At the PBEsol ΔSCF on r²SCAN+rVV10 geometries level, a surface O atom (bonded to Si, and to V of the adsorbate; level with the adsorbate-free surface's top heavy atom) beside the adsorbed product of the step O-VOCl2* + H → O-VOCl* + HCl (earlier: VOCl3 binds at O-H and loses Cl as HCl) on α-cristobalite SiO2(101) with 4.9 single silanols per nm² (coverage 0.61 per nm²) (remark: its lab check passed, but had no case like this; the product may have lower forms) shows an O 1s BE (vs. E_vac of the adsorbate-free surface, one-point calibration to experiment) of 537.02 eV and an EB(O 1s) − EB(substrate O 1s) of -0.92 eV.

At the r²SCAN level, an O atom (bonded to 2 In and 1 Ga at 1.85 to 2.24 Å) in a-In-Ga-O (cation ratio In:Ga = 1:2) (pristine structure from quench run 4) (remark: such values missed their lab check; a learned potential made the glass; the sign means little, as η is near 1) shows a C_Q (e²qQ/h) of ¹⁷O of 3.55 MHz and a quadrupole asymmetry parameter η of 0.96.

At the HSE level, a defect pair of a substitutional Al impurity at the Si site and a substitutional Al impurity at the Si site in sinoite (disilicon dinitride oxide) (most stable configuration of each charge state) (remark: one charge would lose its carrier to a band; not checked against measurements) shows a (0/+) thermodynamic transition level above the valence band edge of 0.00 eV, a pressure coefficient of the energy separation from the VBM up to the (+1/0) level of 11 meV/GPa and a pressure coefficient of the depth of the (+1/0) charge transition level below the conduction band edge of 46 meV/GPa.

According to HSE, C on O's site next to interstitial H in HfO2 (space group Pca21) (charge 0, spin 1/2, on the O site with 3 Hf at a mean 2.10 Å, about C1 symmetry, nucleus: O with 4 Hf at 2.14 to 2.28 Å and 1 H at 2.34 Å, 2.73 Å from the atom with the most spin) (remark: this charge is never the stable one; the electron may be partly the host's own) has a ¹⁷O A-tensor eigenvalue of smallest magnitude of -4.85 MHz, an intermediate-magnitude principal value of the ¹⁷O hyperfine tensor of -4.96 MHz, a ¹⁷O principal hyperfine coupling constant (largest in magnitude) of -15.0 MHz and a core-polarization contribution to the ¹⁷O isotropic hyperfine coupling constant of 2.43 MHz.

According to optB86b-vdW on r²SCAN geometries, solute Ag atoms in titanium monosilicide (TiSi) (space group Pnma) (rich limits from the elemental reference phases or the onset of spontaneous vacancy formation, neglecting secondary compound phases) (remark: not checked against measurements) has an activation energy for interstitial diffusion at equilibrium under Ti-rich conditions, referenced to the most stable site of 5.77 eV and an activation energy for interstitial diffusion at equilibrium under Si-rich conditions, referenced to the most stable site of 4.86 eV.

According to r²SCAN, substitutional Sb on the W site in amorphous Ni55W45 (averaged over the different sites) (remark: a learned potential made the glass) has a Bader charge on the Sb atom of -0.11 e, a Bader volume of Sb of 18.0 Å3, a Sb magmom of 0 μ_B and a distance from Sb to its nearest neighbor of 2.49 Å.

At the PBE0-D3(BJ)//ωB97X-D3(BJ) level, the gas-phase dissociation MgCp(NHtBu) → Mg(NHtBu) + Cp (remark: not checked against measurements) shows a ΔE_diss(0 K) of 3.46 eV.

According to r²SCAN ΔSCF on r²SCAN+rVV10 geometries, a Si atom (in a molecule with no bond to the surface; bonded to 2 N and 2 C) of intact adsorbed SiMe2(NMe2)2 on hydroxylated α-Al2O3(0001), with 15.3 bridging OH per nm² (coverage 0.73 per nm²) (remark: its lab check passed, but had no case like this) has a Si 2p3/2 BE (vs. E_vac of the adsorbate-free surface, one-point calibration to experiment) of 105.56 eV.

According to r²SCAN with HSE06 band edges, a substitutional Rh impurity at the Ge site in rutile germanium(IV) oxide (space group P42/mnm) (each chemical potential set to the energy per atom of the pure element) (remark: not checked against measurements) has a formation energy ΔEf with the Fermi level at the center of the bandgap of 3.07 eV and a defect charge state q (EF at midgap) of 0.00 e.

According to r²SCAN+rVV10, the band of the Si-N stretch of NH2 bonded to Si (mixed with the motion of the slab's own bonds; 7 modes per cell) at the reacting site before the step N-H* + MoF6 → N-MoF5* + HF on β-Si3N4(0001) (NH2: 6.0 nm⁻², NH: 6.0 nm⁻²) (1.5 nm² supercell) (remark: not checked against measurements; other bonds also changed, which the equation doesn't show) has an infrared intensity I⊥ (per cell, field perpendicular to the surface plane) of 160 km/mol.

According to TASK, an As vacancy near the Al2O3/Ga-terminated GaAs(001) interface (4.7 Å deep in GaAs, measured from interface 1 (upper cation-terminated (001) face of GaAs against Al2O3), 4 Ga neighbours) (remark: one site in one model; a metastable level in HSE06; the same calculation in HSE06 missed its lab check) has an energy of the +1/0 transition level relative to the valence-band edge of GaAs of 0.58 eV and an energy of the 0/-1 transition level relative to the valence-band edge of GaAs of 0.67 eV.

According to DFT-LDA, Na-substituted BaTiO3 perovskite (2 Na replacing Ba, 1 O vacancy, 8-f.u. cell) (stress-free Pm cell, most stable ordering found, pseudocubic frame with a ≤ b ≤ c, single-domain state at 0 K, strain held fixed) (remark: the same calculation in r2SCAN+rVV10 missed its lab check; a very soft mode makes the permittivity uncertain along one axis; the cell is polar, so this may be a frozen ferroelectric's response) has a mean static dielectric constant ε0 of 164, an a-axis static dielectric constant of 369, a total (electronic + ionic) dielectric constant along b of 84.5 and a static εr along c of 39.7.

At the HSE06 on r²SCAN geometries level, interstitial palladium atom at a pure-edge Lomer dislocation in germanium (Ge) (space group Fd-3m) (Burgers vector 1/2⟨110⟩, line along ⟨110⟩, glide plane (001), core structure: 5/7 ring, one defect per 16.1 Å of line) (remark: not checked against measurements; an electronic state is unsure; the crystal between the cell's cores is strongly sheared) shows an equilibrium charge state q at the dislocation core for EF = E_VBM + 12% of Eg of 0.00 e and a most stable charge state in the bulk with the Fermi level 12% of the way up the gap of 0.00 e.

According to r²SCAN+rVV10, a hexagonal wurtzite AlN(0001) slab between the O-terminated (101) surfaces of two IrO2 electrodes shorted together (8 cation planes thick, rutile IrO2 strained to fit the film, single domain, polarized from bottom to top, with one N vacancy in the outermost layer at the bottom interface, one per 50 Å², neutral cell) (remark: not checked against measurements; an electrode reconstructed) has a distance from the vacancy to the nearest O atom after relaxation of 2.06 Å, a distance from the vacancy to the nearest N atom after relaxation of 2.48 Å, a distance from the vacancy to the nearest Ir atom after relaxation of 1.92 Å and a distance from the vacancy to the nearest Al atom after relaxation of 2.19 Å.

According to r²SCAN on HSE06 geometries, a substitutional Cr impurity at the Ti site in anatase titanium(IV) oxide (space group I41/amd) (charge 0, spin 1, about C2v symmetry, nucleus: Ti with 6 O at 1.86 to 2.04 Å, 3.02 Å from the atom with the most spin, mean of 2 alike) (remark: hardly checked against measurements for such a metal; in a test radical the isotropic part was over 25% off the all-electron value) has a ⁴⁷Ti isotropic hyperfine coupling constant of -3.75 MHz and an axial component of the ⁴⁷Ti hyperfine tensor, (A∥ − a_iso)/2 of -0.31 MHz.

At the harmonic transition-state theory on optB88-vdW//rev-vdW-DF2 level, the reaction Ru(C2H5)Cp(CO)2* → Ru(C2H5)(CO)2* + (Cp)* on Ru(0001) precovered with 3.1 C2H5 per nm² (1.59 nm² surface supercell) (remark: the same calculation in rev-vdW-DF2 missed its lab check on clean surfaces' barriers; the barrier may be too high, as the path starts above the reactants' lowest state; the path may rise further; any barrier to entering the layer is left out; only an estimate, as no saddle converged; may be too fast, as any rise to the separated fragments isn't counted) shows a base-10 logarithm of the reaction probability per incident gas molecule at 300 °C, if not blocked by the layer of 0.0.

At the HSE06 on r²SCAN geometries level, a Zn atom (bonded to 4 O; 2.94 Å from the defect) at interstitial H (charge -1; as a hydroxyl; nearest metals Zn at 2.4 Å, Ga at 2.4 Å, Zn at 2.5 Å, Zn at 2.7 Å and Zn at 2.7 Å) in a-Ga-Zn-O (cation ratio Ga:Zn = 1:5) (remark: such values missed their lab check; a learned potential made the glass; metals trap two of the electrons, and in HSE06 such forms are almost never as stable as charge +1; includes a lasting rearrangement of the glass) shows a C_Q (e²qQ/h) of ⁶⁷Zn of 32.2 MHz.

According to HSE, a defect pair of an O self-interstitial and a substitutional Zr impurity at the Ga site in monoclinic gallium sesquioxide (most stable configuration of each charge state) (remark: not checked against measurements) has a charge-state -1 relaxation volume, Fermi level pinned to the valence band edge of 18.9 Å3, a defect relaxation volume in charge state -1 at EF = E_CBM of 11.4 Å3, a linear strain dependence of the formation energy under in-plane biaxial tension on (001), defect charge -1, Fermi level pinned at the valence band edge of -312 meV/% and a first derivative of the defect formation energy with respect to tensile strain, [100] uniaxial stress, q = -1, Fermi level pinned at the top of the valence band of -57 meV/%.

According to HSE06 on r²SCAN geometries, an In atom (bonded to 6 O; 2.63 Å from the defect) at interstitial H (charge +1; as a hydroxyl; nearest metals In at 2.6 Å, In at 2.6 Å, In at 2.6 Å, In at 2.7 Å and In at 2.8 Å) in amorphous form of In2O3 (remark: such values missed their lab check, which had only other elements; a learned potential made the glass) has a ¹¹⁵In quadrupolar coupling constant C_Q of -146 MHz.

According to r²SCAN on HSE06 geometries, a defect pair of a missing In atom and a substitutional Se impurity at the P site in zincblende indium monophosphide (charge -1, spin 1/2, about Cs symmetry, nucleus: In with 4 P at 2.55 to 2.57 Å, 2.55 Å from the atom with the most spin) (remark: the isotropic part lacks core polarization; in a test radical the isotropic part was over 25% off the all-electron value) has an isotropic part of the ¹¹⁵In hyperfine interaction of -86.3 MHz and a ¹¹⁵In dipolar hyperfine coupling T (A∥ = A_iso + 2T) of -1.35 MHz.

At the PBEsol ΔSCF on HSE06 geometries level, a Si atom (bonded to 1 H at 1.80 Å and 3 C at 1.81 Å; bonded to the added H; 3.8 Å into the 4H-SiC from the interface at the Si face (0001) of 4H-SiC) at interstitial H (charge +1; 2.0 Å into the 4H-SiC from the interface at the Si face (0001) of 4H-SiC) in a stack of N-incorporated SiO2 on the polar surfaces of 4H-SiC (remark: atoms' shifts narrowly missed their lab check; one small model of the interface; the frozen core made Si's shifts 12% too large in test molecules) shows a ΔEB(Si 2p) relative to the mean EB inside the 4H-SiC without the defect of 1.10 eV, an initial-state Si 2p CLS vs. the mean line of the defect-free 4H-SiC interior of 1.21 eV and a screening term in ΔEB(Si 2p), with the mean line inside the defect-free 4H-SiC taken as zero of -0.11 eV.

According to r²SCAN, B on Si's site next to C on Si's site in 3C-SiC (space group F-43m) (in its lowest form at each charge) (remark: not checked against measurements) has a lowest principal value of the defect elastic dipole, q = +1, Fermi energy at the valence-band maximum (expansion positive) of -22.7 eV, a middle principal elastic dipole moment at charge +1, Fermi level at VBM (sign convention: positive expands the crystal) of -20.9 eV and a highest elastic dipole principal value for the defect with charge +1, Fermi level at the top of the valence band (expansion positive) of -9.9 eV.

According to ωB97M-V/SMD//B3LYP-D4 with no outer waters, the aqueous conversion of [SiO(C7H4O3)(OH)2]²⁻ (tetrahedral, singlet, ligand bound by 1 phenolic O) to [Si(C7H4O3)(OH)4]²⁻ (trigonal bipyramidal, singlet, ligand bound by 1 phenolic O) (balanced by liquid water; ligand, in any protonation state: salicylate) (remark: not checked against measurements) has a standard Gibbs free energy change at 25 °C of 9.7 kJ/mol.

According to LAK on r²SCAN geometries, an In atom (with a share of the trapped electrons; neighbours O at 2.14, 2.17, 2.21 and 2.22 Å; nearest metal Ga at 2.75 Å; 3.59 Å from the defect) at an O vacancy holding one H (charge -1; as H on metal; the missing O was bonded to 1 In and 2 Ga; nearest metals In at 1.9 Å, Ga at 2.0 Å, Ga at 2.8 Å, Ga at 3.5 Å and Ga at 3.6 Å) in a-In-Ga-O (cation ratio In:Ga = 1:5) (remark: such values missed their lab check, which had only other elements; a learned potential made the glass; it may ionize in a larger cell; metals trap two of the electrons, and in HSE06 such forms are almost never as stable as charge +1) has a ¹¹⁵In quadrupolar coupling constant C_Q of -311 MHz and a quadrupole asymmetry parameter η of 0.79.

According to DD-RSH-CAM, a substitutional Rh impurity at the Zr site in polar orthorhombic zirconium(IV) oxide (remark: less sure for a partly filled d or f shell; an unsure finite-size correction; a charge may not be stable) has a (5-/4-) thermodynamic transition level above the valence band edge of 5.52 eV and a (5-/4-) thermodynamic transition level below the conduction band edge of 0.96 eV.

At the HISS level, an O vacancy in the interfacial region of orthorhombic HfO2(100) on amorphous SiO2 (a-SiO2 side, 0.6 Å from interface 1, local coordination 1 Hf + 1 Si) (remark: one site in one model; a metastable level in HSE06; the same calculation in HSE06 missed its lab check) shows an ε(+2/+1) − E_VBM (orthorhombic HfO2) of 4.78 eV, an ε(+1/0) − E_VBM (orthorhombic HfO2) of 3.52 eV and an ε(0/-1) − E_VBM (orthorhombic HfO2) of 6.36 eV.

At the rev-vdW-DF2 on r²SCAN+rVV10 geometries level, B/1H-WS2 (one B atom, pristine free-standing monolayer) (permeation TS) (remark: bonds of the sheet break open) shows a total spin moment Ms of 1 μ_B.

According to GGA-PBEsol, the band of the C-C stretch of CH bonded to two C and Ru (mixed with the bend of CH bonded to two C and Ru; the higher in wavenumber of 2 such; 2 modes per cell) at the reacting site after the step RuCp2 → Ru(C5H5)* + C5H5* on clean (111) surface of aluminum (1.1 nm² supercell) (remark: not checked against measurements; the product may have lower forms) has an infrared intensity I⊥ (per cell, field perpendicular to the surface plane) of 0.1 km/mol.

According to RPBE, CdTe (space group F-43m) (in uniaxial strain normal to (111), lateral lattice held) (remark: not checked against measurements) has an ideal strength under uniaxial strain (first maximum of the true stress) of 3.96 GPa and an engineering tensile strain at peak stress of 11.4 %.

According to PBEsol on rescaled r²SCAN geometries, an isolated 2.98 nm thick (001) slab of titanium disilicide (TiSi2) (space group Fddd) (lattice parameters ordered a < b < c, thickness 14 atomic layers, top face covered with an ordered layer of adsorbed hydrogen at 5.1 atoms/nm², [100] transport at 300 K) (remark: not checked against measurements) has a ballistic Landauer conductance per width of 20.7 G₀/nm, a Sharvin conductance per unit area of 0.540 ×10¹⁵ S/m², a bulk-normalized ballistic conductance per area of 0.803, a σ/σ_bulk (same constant τ) of 0.632 and a ballistic conductance normalized to the clean-film value in the same crystallographic direction of 0.988.

According to PBEsol on r²SCAN geometries, Zn migration by the vacancy mechanism in MoC (space group P-6m2) (on C's site, paired with a vacancy of C) (remark: not checked against measurements; activation energies built on it missed their lab check) has a migration energy in the (001) plane of 2.01 eV, an upper bound on the migration barrier for three-dimensional diffusion of 5.07 eV and a maximum saddle-point energy of the dopant-moving jumps, with the lowest dopant–vacancy pair as zero of 1.02 eV.

At the transition-state theory with Eckart tunneling on ωB97M-V//ωB97X-D3(BJ) level, the gas-phase protolysis Nb(NH2)F4 + NH3 → Nb(NH2)2F3 + HF (remark: this method missed its lab check on rates) shows a common logarithm of the high-pressure limiting rate coefficient in cm³ molecule⁻¹ s⁻¹ at 100 °C of -21.6, a common logarithm of the high-pressure limiting rate coefficient in cm³ molecule⁻¹ s⁻¹ at 200 °C of -19.8, a common logarithm of the high-pressure limiting rate coefficient in cm³ molecule⁻¹ s⁻¹ at 300 °C of -18.6 and a common logarithm of the high-pressure limiting rate coefficient in cm³ molecule⁻¹ s⁻¹ at 400 °C of -17.7.